DFT results

rutile titanium(IV) oxide (P4_2/mnm), Pt_Ti, charge +2, spin 1, about C1 symmetry, nucleus: Pt with 6 O at 1.91 to 1.97 Å, part of the defect, 1.91 Å from the atom with the most spin / HSE06 (remark: transition-metal guests' couplings missed their lab check; the orbital term is left out, and may be large) / ¹⁹⁵Pt dipolar hyperfine constant A_dip (A∥ = A_iso + 2A_dip) 60.1 MHz
4H-SiC (P63mc), Pt on Si's site, 4H polytype, charge +1, spin 1/2, on the hexagonal site of Si, about Cs symmetry, nucleus: Pt with 4 C at 2.01 to 2.07 Å, part of the defect and with the most spin / PBEsol on HSE06 geometries (remark: transition-metal guests' couplings missed their lab check; the orbital term is left out, and may be large) / ¹⁹⁵Pt dipolar hyperfine constant A_dip (A∥ = A_iso + 2A_dip) 279 MHz
C (Fd-3m), Pt on C's site, charge -1, spin 3/2, about Td symmetry, nucleus: Pt with 4 C at 1.88 Å, part of the defect and with the most spin / HSE06 (remark: transition-metal guests' couplings missed their lab check; the orbital term is left out, and may be large) / ¹⁹⁵Pt dipolar hyperfine constant A_dip (A∥ = A_iso + 2A_dip) 0.00 MHz
zinc-blende gallium monophosphide (F-43m), Pt_Ga, charge -2, spin 1/2, about Cs symmetry, nucleus: Pt with 4 P at 2.32 to 2.33 Å, part of the defect and with the most spin / HSE06 (remark: transition-metal guests' couplings missed their lab check; the orbital term is left out, and may be large) / ¹⁹⁵Pt dipolar hyperfine constant A_dip (A∥ = A_iso + 2A_dip) 270 MHz
tetragonal SrTiO3 (I4/mcm), Pt on Ti's site, charge -1, spin 1/2, about C1 symmetry, nucleus: Pt with 6 O at 2.00 to 2.17 Å, part of the defect and with the most spin / HSE06 (remark: transition-metal guests' couplings missed their lab check; some of the distortion may be the host's own; the orbital term is left out, and may be large) / ¹⁹⁵Pt dipolar hyperfine constant A_dip (A∥ = A_iso + 2A_dip) 251 MHz